compound; case; method; remark; defect level (+1/0) above the valence band edge of monolayer WS2 [eV]; defect level (0/-1) above the valence band edge of monolayer WS2 [eV]
dangling O bond (O bonded to only one Hf) near the amorphous HfO2/single-layer WS2 interface; a-HfO2 side of interface 1, d = 2.0 Å; HISS; "one site in one model; a metastable level in HSE06; the same calculation in HSE06 missed its lab check"; 0.55; 0.55